[DFT-HSE06] baddeleyite-type hafnia, Ba(Hf)-C(O) (remark: shallow levels aren't counted): lowest stable charge = -4 e
[r2SCAN with HSE06 band edges] indium gallium zinc oxide [R3m], Hf(Zn) (remark: further charges may be stable): transition level above valence band (+1/0) = 2.98 eV
[r2SCAN + spin-orbit coupling] Ca3GaAs3 [Pnma] (remark: The undoped crystal's own electrons and holes change the coefficient by 10 μV/K or more up to 10¹⁹ per cm³ at 900 K, and the second set's often at heavier doping and lower temperature too. Those values hang on the gap, and on giving electrons and holes the same relaxation time. r2SCAN usually makes a gap too narrow. HSE06 gives these bands a gap of 0.95 eV): undoped Seebeck coefficient with scattering by density of states (300 K) = 418 μV/K, undoped Seebeck coefficient with scattering by density of states (600 K) = 8 μV/K
[r2SCAN+rVV10] monolayer phosphorene on Rh(110) (remark: the sheet didn't stay whole): change of vacuum level on adding the sheet = -0.104 eV
[r2SCAN + spin-orbit coupling] PdNiCo [C2/m]: magnetic anisotropy constant = 1.06 MJ/m³, magnetic anisotropy energy = 0.12 meV per magnetic atom, magnetic anisotropy field = 2.8 T, magnetic hardness parameter = 1.19, bound on the energy product = 186 kJ/m³
[r2SCAN + spin-orbit coupling] CuMn2Zr3 [P4/mmm]: magnetic anisotropy constant = 0.47 MJ/m³, magnetic anisotropy energy = 0.16 meV per magnetic atom, magnetic anisotropy field = 2.4 T, magnetic hardness parameter = 1.54, bound on the energy product = 49 kJ/m³
[DFT-r2SCAN] Pt2Pd6NiCa3 [R-3m]: field gradient Vzz (Ni) = -0.33 ×10²¹ V/m², field gradient's asymmetry (Ni) = 0.00, quadrupole coupling size (Ni) = 1.29 MHz, highest NQR line (Ni) = 0.647 MHz
[DFT-r2SCAN] SnGaCuS4 [I-4]: hole polaron mass = 1.3 m_e